Computed values

Crystal	Space group	Case	Theory	E_vac − E_VBM [eV]	expt.
rock-salt CsCl(110) surface	#225	12.5 Å film	DFT (PBE)	5.44	CsCl (Pm-3m): ionisation energy 7.71 eV (photoelectric threshold)